formula & symmetry & theory & result \\
\hline
cubic CeFe₄As₁₂ & Im3̄, no. 204 & DFT-r2SCAN & shear modulus 103 GPa; Young modulus 244 GPa; Poisson's coefficient ν 0.18; density 7.42 g/cm^3; B 126 GPa; Ranganathan–Ostoja-Starzewski anisotropy index 0.08 \\
Na3Li2TlI6 & C2/m & r2SCAN+rVV10 & theoretical bandgap energy 3.5 eV \\
monoclinic YInCl₄ & C2/c, no. 15 & r2SCAN+rVV10 & energy separation ΔE to the next valence band 0.50 eV \\
hexagonal Cr₅N₆ & P6₃/mcm, no. 193 & DFT-r2SCAN & N_3d(EF) of Cr in states/(eV·Cr atom) 0.018; N_2p(EF) of N in states/(eV·N atom) 0.003 \\
orthorhombic Pt₃Cu₂Ga & Cmmm, no. 65 & DFT-r2SCAN & DOS at the Fermi level 0.31 per eV per atom \\
Ca2Ir2Ga3Al & Cm & DFT-r2SCAN & interband part of Im ε(ω) at a photon energy of 3 eV 8.9; interband part of Im ε(ω) at a photon energy of 5 eV 4.9 \\
Y8PdGe3Te4 & R-3m & r2SCAN+rVV10 & mean Bader basin volume V_Bader of Y 16.6 Å³; mean Bader basin volume V_Bader of Pd 34.0 Å³; mean Bader basin volume V_Bader of Ge 35.5 Å³; mean Bader basin volume V_Bader of Te 40.5 Å³ \\
tetragonal Mg₅In₄ & I4/mmm, no. 139 & DFT-r2SCAN & bulk elastic modulus 46 GPa \\